IrMo<sub>5</sub>NbPt (Pmm2, #25) | r2SCAN | E<sub>f</sub> -0.17 eV atom⁻¹
HfO<sub>8</sub>SiZr<sub>2</sub> (I-4, #82) | PBE (remark: doubtful: it includes the strain energy of another functional's geometry) | E<sub>f</sub> -3.25 eV atom⁻¹